Computed values

Zr3InN2 (P63/mmc) was studied in PET-OMAD-S (machine-learned potential) (remark: without LO-TO splitting), where its highest zone-center phonon equals 518 cm-1.